AgAlO$_2$ [P6$_3$/mmc], (11$\bar{2}$0)-plane biaxial strain: +1.5% by r2SCAN+D3(BJ) => E$_{strained}$ − E$_{unstrained}$ 6.677 meV atom⁻¹, average of the two in-plane principal stresses (tension taken as positive) 6.363 GPa